First-principles data

crystal  symmetry  functional  ΔHf [eV per atom]
rhombohedral Fe₆Au₁₃Al₇  R3̄  DFT-PBE  -0.12